Simulation summary

Calculations on Ge impurity in cubic Mo3Al (space group Pm-3n, no. 223) (rich limits set by the pure elements or spontaneous vacancies, ignoring other compounds) with optB86b-vdW on r2SCAN geometries (remark: the same calculation in r2SCAN missed its lab check; this route is in doubt) yield an equilibrium E_a for Mo-vacancy-assisted diffusion from the ground-state site, Mo-rich of 7.10 eV and an Al-rich equilibrium activation enthalpy of diffusion via V_Mo, with its most stable site as the zero of energy of 5.59 eV.
With PBEsol on r2SCAN geometries, we obtain for Ta impurity in orthorhombic MoN (space group Pnma, no. 62) (rich limits set by the pure elements or spontaneous vacancies, ignoring other compounds) (remark: the same calculation in r2SCAN missed its lab check; the perfect host can distort, which makes this less sure; this route is in doubt) an equilibrium E_a for Mo-vacancy-assisted diffusion from the ground-state site, Mo-rich of 4.10 eV and a N-rich equilibrium activation enthalpy of diffusion via V_Mo, with its most stable site as the zero of energy of 3.03 eV.
With r2SCAN, we obtain for Na impurity in hexagonal MoP (space group P-6m2, no. 187) (rich limits set by the pure elements or spontaneous vacancies, ignoring other compounds) (remark: this method missed its lab check; this route is in doubt) an equilibrium E_a for Mo-vacancy-assisted diffusion from the ground-state site, Mo-rich of 6.02 eV and a P-rich equilibrium activation enthalpy of diffusion via V_Mo, with its most stable site as the zero of energy of 4.61 eV.
Calculations on Pt impurity in hexagonal MoC (space group P-6m2, no. 187) (rich limits set by the pure elements or spontaneous vacancies, ignoring other compounds) with PBEsol on r2SCAN geometries (remark: the same calculation in r2SCAN missed its lab check) yield an equilibrium E_a for Mo-vacancy-assisted diffusion from the ground-state site, Mo-rich of 9.08 eV and a C-rich equilibrium activation enthalpy of diffusion via V_Mo, with its most stable site as the zero of energy of 8.63 eV.